| compound | space group | theory | shear modulus [GPa] | Young's modulus [GPa] |
|---|---|---|---|---|
| HfTa5C5 | Cm | DFT (r2SCAN) | 182 | 446 |
| HfMn4P2 | P42/mnm | DFT (r2SCAN) | 86 | 211 |